Co$_3$P$_6$O$_{20}$ (No. 20) by r²SCAN+U shifted to the HSE06 gap => refractive index in the long-wavelength limit 1.98, electronic part of the relative permittivity (ε$_{el}$) 3.92, RI at 589 nm 1.38, zero-frequency electronic birefringence Δn(0) 0.275, birefringence at 589 nm 0.592, optical absorption edge at 1 μm⁻¹ (direct transitions only) 1.57 eV
LaCuAu2 (C2/c) by r2SCAN => Cu NQCC (absolute value) 39.3 MHz, position of the highest-frequency peak in the copper NQR spectrum 19.8 MHz
LiNb$_{13}$O$_{33}$ (No. 12) by r2SCAN => average electron effective mass 1.00 m0
SrPt (Cmcm) by r2SCAN => product of resistivity and electron mean free path along the least favourable axis 218 ×10⁻¹⁶ Ω m²
K6AuH2F3 (C2/m) by r2SCAN => theoretical bandgap energy 3.00 eV
CuMgInF$_6$ (No. 102) by r2SCAN => average volume per atom 12.7 Å³ per atom
cubic SrNbO$_3$ by r2SCAN => volume-normalised absorption cross-section of a small spherical particle in water over 400–700 nm 16 μm²/μm³, volume-normalised absorption cross-section of a small spherical particle in water over 700–1350 nm 50 μm²/μm³
Cs$_2$SCl$_6$ (No. 225) by r²SCAN+rVV10 => hull distance 0.0 meV/atom, atomisation energy per atom 2.70 eV atom⁻¹, ρ 3.27 g/cm^3
ScCoPdSn (No. 216) by r2SCAN => imaginary part of the dielectric constant due to interband transitions at 0.5 eV 23, imaginary part of the dielectric constant due to interband transitions at 0.75 eV 18, imaginary part of the dielectric constant due to interband transitions at 1 eV 46, imaginary part of the dielectric constant due to interband transitions at 1.25 eV 30, imaginary part of the dielectric constant due to interband transitions at 1.5 eV 20, imaginary part of the dielectric constant due to interband transitions at 2 eV 15
Hf$_2$ZrIn (No. 139) by r2SCAN => mean Bader charge on hafnium atoms 0.30 e, mean Bader charge on zirconium atoms 0.69 e, mean Bader charge on indium atoms -1.29 e
Tl3Y2USe6 (C2/m) by HSE06 => theoretical bandgap energy 1.60 eV
C$_8$H$_8$Br$_2$O$_2$ (No. 14) by r²SCAN+rVV10 => electron density-of-states effective mass 3.2 m0, effective conduction band density of states (300 K) 1.4e+20 per cm³, energy offset of the second conduction band from the first 0.22 eV, effective mass (holes) 6.2 m0, hole density-of-states effective mass 7.4 m0, 300 K effective density of valence-band states N$_V$ 5.1e+20 per cm³